Calculated properties

* LaBi3, (111) film, about 9 Å thick, with Sn for the outermost Bi: DFT-PBE mean distance to the closest neighbouring atom 3.207 angstrom, vertical distance between the top and bottom atoms 5.665 angstrom, nearest-neighbor distance between a substituted site and the rest of the film 3.428 angstrom
* InGaN2 [Cm], (010) surface, 8.4 Å film: DFT-PBEsol mean distance to the closest neighbouring atom 1.961 angstrom, height difference between the highest and lowest nuclei in the film 7.032 angstrom, shortest interatomic distance 1.850 angstrom